Computed values

With LDA+U, we obtain for CaMnF6 in R-3m a magnetic moment of 0.38 μ_B/atom. Calculations on rhombohedral ordered Cs2S0.5Se0.5 in R-3m with PBEsol yield a conduction-band effective mass of 0.33 mₑ. Calculations on monoclinic HfWMo2S8 in C2 with rVV10 yield a mean atomic volume of 19.5 Å³/atom. With r2SCAN, we obtain for cubic Li6NO5I in F-43m a mean atomic volume of 10.8 Å³/atom. Calculations on monoclinic BaSrTa4O12 in P2/m with MACE-MPA-0 (machine-learned potential) yield a mean atomic volume of 14.0 Å³/atom. Calculations on cubic MnAu2Ga in Fm-3m with HSE06 (remark: without LO-TO splitting) yield a highest-frequency Γ mode without LO–TO splitting of 170 cm-1. Calculations on tetragonal YPd6Sb in P4/mmm with MACE-MPA-0 (machine-learned potential) yield an isotropic shear modulus μ (Hill approximation) of 43.48 GPa, a Young's modulus (Voigt–Reuss–Hill average) of 118.4 GPa, a c11 of 211.3 GPa, a c12 of 103.1 GPa, a c13 of 114.6 GPa and a c33 of 194.2 GPa. Calculations on NiB4 in R-3m with MACE-MPA-0 (machine-learned potential) (remark: without LO-TO splitting) yield a highest-frequency Γ mode without LO–TO splitting of 733 cm-1. With PET-OMAD-S (machine-learned potential), we obtain for trigonal Ta3MoAl2C2 in P3m1 a B0 of 186 GPa. Calculations on triclinic In2AlGaSe4 in P1 with WC (remark: doubtful: it includes the strain energy of another functional's geometry) yield an E_form of -0.54 eV/atom. Calculations on Heusler FeCo2Ge in Fm-3m (+1.6% uniaxial strain along [111]) with MACE-MPA-0 (machine-learned potential) (remark: without LO-TO splitting) yield a highest-frequency Γ mode without LO–TO splitting of 222 cm-1. With r2SCAN, we obtain for trigonal CrTiSi3C5 in P3m1 (-1% biaxial strain in the (0001) plane) a calculated VBM–CBM gap of 0.24 eV.